Simulation summary

Crystal & Space group & Case & Theory & Remark & Result \\
\hline
orthorhombic CaLaAgSe₃ & Cmcm, no. 63 & neutral Se-on-Ag antisite (Se_Ag), 36-atom cell & r2SCAN & - & average nearest-neighbor outward relaxation at the defect site 0.209 Å; maximum host-atom displacement 0.535 Å \\
monoclinic MoReS₃Se & P2/m, no. 10 & two-dimensional crystal, 4 layers & rev-vdW-DF2 & - & work function φ 4.2 eV \\
tetragonal Pd₅Ni & P4/mmm, no. 123 & - & LDA & - & electronic DOS in a window of about ±0.2 eV centered on the Fermi energy 1.945 states/eV per atom; spin polarization around the Fermi energy -31.79 %; largest atomic spin magnetic moment 0.851 μB \\
monoclinic SrAgVO₄ & P2₁/m, no. 11 & Ti replacing vanadium (Ti_V), 1 in 4 & PBEsol & - & lattice constant a 5.703 Å; b lattice parameter 6.179 Å; cell length c 6.540 Å; average distance from the dopant site to its 4 nearest neighbors 1.825 Å; change in average atomic volume 0.075 % \\
tetragonal TiAg₈ & I4/mmm, no. 139 & - & EAM (force field) & - & B_0 95 GPa \\
monoclinic Li₂In₄Bi₂Se₃S & C2, no. 5 & - & PBEsol & - & aggregate shear-wave velocity V_S 1.540 km s⁻¹; Debye temperature from elastic constants 167.8 K \\
(010) orthorhombic MnBiSe₂Br surface & Pnma, no. 62 & 8.0 Å film & HSEsol & not the ground state & E_vac − E_CBM 3.8 eV \\
(112̄0) rhombohedral PtAu₃ surface & R3̄m, no. 166 & 4.3 Å film & LDA & - & work function φ 5.3 eV \\
Sn4TeS7 & P3m1 & sheet, 1 layer & PET-OMat-S+D3(BJ) (machine-learned potential) & - & heat of formation -0.4 eV atom⁻¹ \\
orthorhombic IrBiS & Pca2₁, no. 29 & - & HSE06 & doubtful: it includes the strain energy of another functional's geometry & heat of formation -0.4 eV atom⁻¹ \\
(110) tetragonal Sr₂CaMg₃ surface & P4/mmm, no. 123 & 8.6 Å film & MACE-MPA-0 (machine-learned potential) & - & γ_surf 0.4 J m⁻² \\
tetragonal Fe₅WSi₄ & P4/mmm, no. 123 & - & PBEsol & - & heat of formation -0.5 eV atom⁻¹ \\
(100) tetragonal GdCr₂Si₂ surface & I4/mmm, no. 139 & 5.7 Å film & PBEsol & doubtful & net magnetic moment μ 1.9 μB per atom \\
ScAuGa & P-6m2 & Cd substituting for Ga, 1 in 12 & r2SCAN+SOC & - & electronic DOS in a window of about ±0.4 eV centered on the Fermi energy 0.436 states/eV per atom \\
orthorhombic La₅FeAg₂ & Pbam, no. 55 & - & vdW-DF3-opt2 & - & computed band-gap energy 0.0 eV \\
Pd2Ge & P31m & Li substituting for Pd (11-fold site), 1 in 18 & r2SCAN+SOC & doubtful: it includes the strain energy of another functional's geometry & substitution energy -0.3 eV \\
monoclinic Mn₆Fe₃CoNi₂ & Cm, no. 8 & - & MEAM (force field) & - & aggregate shear-wave velocity V_S 2.519 km s⁻¹; Debye temperature from elastic constants 370.2 K \\
(110) tetragonal Nb₂Ru₃Al surface & P4/mmm, no. 123 & 8.7 Å film & HSE06 & - & work function φ 4.5 eV \\
trigonal CaZnSbH & P3m1, no. 156 & neutral Zn monovacancy (V_Zn), 36-atom cell, from the pure elements & HSE06 & doubtful: it includes the strain energy of another functional's geometry & formation energy E_f 2.2 eV \\
tetragonal CsMg₄PAs₂ & P4/mmm, no. 123 & neutral interstitial Cs (Csᵢ), 32-atom cell, from the pure elements & SCAN+rVV10 & doubtful: it includes the strain energy of another functional's geometry & formation energy E_f 3.3 eV \\
tetragonal ZrSnSe₄ & I4̄, no. 82 & Sb replacing Sn (Sb_Sn), 1 in 5 & HSE06 & - & computed largest energy gap near the Fermi level 1.057 eV; computed energy gap between occupied and unoccupied states 0.339 eV; total magnetic moment per cell 1 μB; largest atomic spin magnetic moment 0.105 μB \\
tetragonal Pt₅SnSb & P4/mmm, no. 123 & In replacing Sb (In_Sb), 1 in 4 & LDA & - & electronic DOS in a window of about ±0.4 eV centered on the Fermi energy 0.313 states/eV per atom \\
δ-Al₃Ni₂ & - & Fe replacing Ni (Fe_Ni), 1 in 18 & HSE06 & - & electronic DOS in a window of about ±0.4 eV centered on the Fermi energy 0.246 states/eV per atom \\
monoclinic FeCoP₄ & P2/m, no. 10 & B replacing P (B_P) (next to 2 Co, 1 Fe and 1 P), 1 in 16 & PBEsol+DMFT & - & maximum long-time d-shell magnetic moment in the paramagnetic phase 0.190 μB; maximum instantaneous local moment of a d shell 1.594 μB \\
orthorhombic Sc₈BiSbSe₆ & Cmmm, no. 65 & - & PET-OMat-S (machine-learned potential) & - & heat of formation -1.3 eV atom⁻¹ \\
Ta12Cr & R-3m & (10-11) surface, 4.6 Å film & HSE06 & - & computed band-gap energy 0.0 eV \\
cubic MgO₂ & Pa3̄, no. 205 & Al replacing Mg (Al_Mg), 1 in 16 & r2SCAN+D3(BJ)-ATM & - & substitution energy 1.4 eV \\
Ag3Cu7 & P4/mmm & (110) surface, 6.0 Å film & HSE06 & doubtful: it includes the strain energy of another functional's geometry & γ_surf 1.1 J m⁻² \\
(112̄0) rhombohedral BaMgCu₂ surface & R3̄m, no. 166 & 9.0 Å film & LDA & - & computed band-gap energy 0.0 eV \\
tetragonal RbK₂OCl & P4/mbm, no. 127 & - & optB88-vdW & - & cell volume per atom 28 Å³ per atom \\
(112̄0) rhombohedral Sc₂BiTe surface & R3̄m, no. 166 & 6.2 Å film & BEEF-vdW & - & γ_surf 0.8 J m⁻² \\
tetragonal MgAg₂Cu & I4̄m2, no. 119 & - & HSE06 & - & computed band-gap energy 0.0 eV \\